{"formula": "Na3MnH6", "sg": "R-3", "case": "-3.6% biaxial strain parallel to (11-20)", "xc": "PBEsol", "mean atomic volume [Å3/atom]": 10}
{"formula": "Mg2AuSn", "sg": "P4/mmm", "xc": "HSE06", "softest optical mode frequency at q = 0 (negative if unstable) [cm-1]": 56.71}
{"formula": "VNi2Pd", "sg": "P4/mmm", "xc": "SCAN+rVV10", "average DOS within approximately ±0.4 eV of the Fermi level [states/eV per atom]": 0.884, "spin polarization near EF [%]": 76.80, "largest on-site spin moment [μB]": 1.294, "VPd3–VNi3 mixing energy (Pm-3m endmembers as reference) [meV atom⁻¹]": 40.50}
{"formula": "MgZn6Se5Te2", "sg": "R3m", "xc": "MACE-MPA-0 (machine-learned potential)", "elastic stiffness coefficient c44 [GPa]": 16.61, "Poisson's ratio (Voigt–Reuss–Hill average)": 0.314, "vL (polycrystal) [km/s]": 3.924, "polycrystalline transverse sound velocity [km/s]": 2.043, "elastic-constant Debye temperature TD [K]": 229.6}